Calculated properties

Task: estimate the r2SCAN+rVV10 with HSE06 band edges result for GeAsSe(001) [Pnna] with a lead(100) [Fm-3m] overlayer (remark: this method failed a lab check: a barrier's change between two metals on one substrate).
Answer: electron barrier 0.648 eV and hole barrier 1.63 eV

Task: estimate the r2SCAN+rVV10 with HSE06 band edges result for barium orthovanadate (01-12) [R-3m] with a diiridium phosphide (100) [Fm-3m] overlayer, lattice match 2 (remark: this method failed a lab check: a barrier's change between two metals on one substrate).
Answer: electron barrier 1.85 eV and hole barrier 3.49 eV